PdCuAu3 in Cm was studied in EAM (force field), where its atomic volume equals 15.5 A^3/atom. A neutral zirconium vacancy (site 4 of 4) in ordered Zr0.625Ti0.375N in Cmm2 (32-atom cell) was studied in DFT-PBEsol, where its density of states within about 0.4 eV of the Fermi energy equals 0.343 states/eV per atom. MnRu2RhGa2 in C2/m was studied in AM05 (remark: not the ground state), where its density of states within about 0.4 eV of the Fermi energy equals 0.619 states/eV per atom, its near-EF spin polarization equals 34.33 % and its largest atomic spin magnetic moment equals 2.961 μB. ScIn3Zn2N2 in Amm2 was studied in DFT-PBEsol (remark: doubtful: the cell and its end members may not have kept one structure), where its E_mix (ref. Sc2ZnN and In2ZnN, both Cmcm) equals -60.37 meV/atom. InLuO3 in Cmcm was studied in optB88-vdW (remark: doubtful: it includes the strain energy of another functional's geometry), where its enthalpy of formation equals -2.84 eV atom⁻¹. Within hybrid DFT (HSE06), the (101) surface of Nb8Ru in I4/mmm (6.1 Å film) is found to have a density of states within about 0.2 eV of the Fermi energy of 0.782 states/eV per atom. The (100) face of FeCo4Ni8 in C2/m (7.8 Å film) was studied in AM05 (remark: doubtful: it includes the strain energy of another functional's geometry), where its surface energy equals 3.40 J/m2. Within hybrid DFT (HSE06), a neutral potassium vacancy in K2HfPoO6 in Fm-3m (30-atom cell) is found to have a computed largest Eg near the Fermi energy of 2.643 eV and a computed gap between the highest occupied and lowest unoccupied levels of 0.000 eV. A neutral C-on-S antisite (next to 6 Ti) in ZrTi3C2S2 in P3m1 (32-atom cell, from the pure elements) was studied in DFT-PBEsol (remark: doubtful), where its defect formation energy equals 3.53 eV. Within DFT (r2SCAN), a neutral tungsten vacancy in WPt3 in Pmmn (32-atom cell) is found to have an average nearest-neighbor outward relaxation at the defect site of 0.009 Å and a displacement d_max of the most displaced host atom of 0.052 Å. A neutral calcium vacancy in CaAl2Si2 in P63/mmc (30-atom cell) was studied in DFT (r2SCAN), where its density of states within about 0.4 eV of the Fermi energy equals 0.236 states/eV per atom. Within r2SCAN+SOC, a neutral Cu vacancy in Mg3AgCu2 in P4/mmm (24-atom cell) is found to have a density of states within about 0.4 eV of the Fermi energy of 0.309 states/eV per atom. A niobium-on-silicon substitution in C40 CrSi2 in P6222 (1 in 18) was studied in SCAN+rVV10 (remark: doubtful: it includes the strain energy of another functional's geometry), where its ΔE_sub equals 2.30 eV. Within DFT (r2SCAN), the (001) face of SrHN in Cmcm (13.6 Å film) is found to have a valence band maximum below the vacuum level of 2.69 eV. An indium-on-gallium substitution (site 1 of 4) in Ga4AlP3As2 in R3m (1 in 16) was studied in vdW-DF-cx, where its computed largest Eg near the Fermi energy equals 1.201 eV and its computed gap between the highest occupied and lowest unoccupied levels equals 1.201 eV. Within DFT (r2SCAN), a (11-20) thin film of ScPdSi (about 11 Å thick (on the ordered crystal's own axes), with Au for the outermost Pd) is found to have a vacuum work function of 4.52 eV. Within r2SCAN+SOC, Hf6Zr2N in Fm-3m (remark: doubtful: it includes the strain energy of another functional's geometry) is found to have an enthalpy of formation of -0.39 eV atom⁻¹. Within DFT (r2SCAN), a neutral silicon-on-nickel antisite in Rh4NiSi2 in R-3m (28-atom cell) is found to have an average nearest-neighbor outward relaxation at the defect site of -0.053 Å and a displacement d_max of the most displaced host atom of 0.060 Å. GaAl3N2Sb2 in Cmm2 was studied in DFT (r2SCAN), where its density of states within about 0.4 eV of the Fermi energy equals 0.215 states/eV per atom. Within HSEsol, the (101) face of ordered Mg0.5Zn0.5Hf2 in P4/mmm (12.2 Å film) (remark: doubtful: it includes the strain energy of another functional's geometry) is found to have a surface energy of 2.03 J/m2. The (11-20) surface of SrGaSiH in P3m1 (8.3 Å film) was studied in hybrid DFT (HSE06), where its valence band maximum below the vacuum level equals 4.22 eV. A neutral magnesium vacancy (site 1 of 2) in Mg4AgIn5 in P4/mmm (40-atom cell, from the pure elements) was studied in DFT (r2SCAN), where its defect formation energy equals 0.52 eV. Within DFT-PBEsol, a (100) film of CaFe2SiP (about 8 Å thick, with Ba for the outermost Ca) is found to have a mean nearest-neighbour distance of 2.363 Å, a thickness excluding van der Waals radii of 6.829 Å and a shortest interatomic distance between a substituted site and the remainder of the film of 3.214 Å. Within DFT-PBEsol, Sc2RhZn in P4/mmm is found to have a computed Eg of 0.00 eV. Within DFT-PBEsol, a neutral Co vacancy in VCo2Pt in P4/mmm (32-atom cell) is found to have a density of states within about 0.4 eV of the Fermi energy of 0.939 states/eV per atom, a near-EF spin polarization of -22.67 %, a total spin magnetic moment of the cell of 5.004 μB and a largest atomic spin magnetic moment of 0.709 μB. Within hybrid DFT (HSE06), an arsenic-on-oxygen substitution in modified-fluorite RuO2 (1 in 16) is found to have a density of states within about 0.4 eV of the Fermi energy of 0.288 states/eV per atom. A nitrogen-on-oxygen substitution in H2MnOCl2 in Pnma (1 in 8) was studied in hybrid DFT (HSE06), where its computed largest Eg near the Fermi energy equals 2.522 eV, its computed gap between the highest occupied and lowest unoccupied levels equals 2.522 eV, its total spin magnetic moment of the cell equals 39 μB and its largest atomic spin magnetic moment equals 4.404 μB. A (10-11) film of PtAg (about 9 Å thick ({20-21} on the underlying hexagonal axes)) was studied in hybrid DFT (HSE06), where its vacuum work function equals 4.50 eV. Within AM05, MoCoSi in Pnma is found to have a density of states within about 0.4 eV of the Fermi energy of 0.832 states/eV per atom. Within DFT (r2SCAN), ordered Si0.5Ge1.5C3 in Cm is found to have a computed Eg of 0.49 eV. Within HISS+SOC, a 2D form of Bi2In3SbTe9 in Cm (1 layer) (remark: doubtful) is found to have a valence band maximum below the vacuum level of 5.58 eV. Within vdW-DF-C09, a neutral silver vacancy (next to 3 Ag, 8 Ca and 3 Rh) in Ca4RhAg3 in R-3m (32-atom cell, from the pure elements) (remark: doubtful: it includes the strain energy of another functional's geometry) is found to have a defect formation energy of 0.74 eV.